* SiSe [No. 74]: r2SCAN+rVV10 effective mass of electrons in the layer plane 0.20 m0, density of states effective mass for electrons 1.1 m0, conduction-band effective DOS at 300 K 2.8e+19 cm^-3, spacing of the two lowest CBs 1.23 eV, effective hole mass 0.47 m0, in-plane hole effective mass m*_h,∥ 0.36 m0
* Li2MgCrF6 [No. 1]: r2SCAN+U ΔE_f -3.2 eV/atom
* La11Pd4Al9 [No. 65]: r²SCAN ΔE_f -0.6 eV/atom
* CaYPd2 [No. 225]: r²SCAN N_3d(E_F) of Ca in states/(eV·Ca atom) 0.34, N_4d(E_F) of Y in states/(eV·Y atom) 0.83, N_4d(E_F) of Pd in states/(eV·Pd atom) 0.12
* Na3Li3Fe2F12 fluoride garnet: r2SCAN+U mean Bader atomic volume of sodium 8.2 Å^3, mean Bader atomic volume of lithium 2.9 Å^3, mean Bader atomic volume of iron 7.2 Å^3, mean Bader atomic volume of fluorine 15.4 Å^3
* CuPtO2 [No. 53]: r2SCAN+U ΔE_f -0.7 eV/atom
* HfPdAl2 [Cmcm]: r²SCAN N_5d(E_F) of Hf in states/(eV·Hf atom) 0.70, N_4d(E_F) of Pd in states/(eV·Pd atom) 0.14, N_3p(E_F) of Al in states/(eV·Al atom) 0.16
* SrTaO2N [No. 31]: r2SCAN+SOC VB spin splitting 1 meV, CB spin splitting 29 meV, spin-splitting strength α in the conduction band 0.44 eV Å
* Au4InSn2Bi [I4/mmm]: r²SCAN average Bader charge of Au -0.72 e, average Bader charge of In 0.78 e, average Bader charge of Sn 0.75 e, average Bader charge of Bi 0.62 e
* CaNi3Cu2 [No. 191]: r²SCAN net magnetization 0.084 T, P(E_F) -42 %
* CsHoMgCl6 [P312]: r2SCAN+rVV10 conduction-band effective mass parallel to the ab plane 2.1 m0, electron effective mass along c 10 m0
* EuCu4Ga [No. 65]: r²SCAN Eu 5d electron count per atom (filled states) 2.1, DOS-weighted average of E − E_F over occupied Eu 5d states -2.87 eV, Eu 4f electron count per atom (filled states) 6.8, DOS-weighted average of E − E_F over occupied Eu 4f states -0.33 eV, Cu 3d electron count per atom (filled states) 9.7, DOS-weighted average of E − E_F over occupied Cu 3d states -3.13 eV